{"compound": "orthorhombic Br4CdNa2", "space_group": "Cmmm", "system": "sodium-site lead, substituted fraction x = 1/8", "method": "r2SCAN+rVV10", "substitution energy E_sub [eV]": 3.80}
{"compound": "trigonal CN2Nb2Zr", "space_group": "P-3m1", "system": "zirconium-site lead, substituted fraction x = 1/4", "method": "DFT-r2SCAN", "substitution energy E_sub [eV]": 6.61}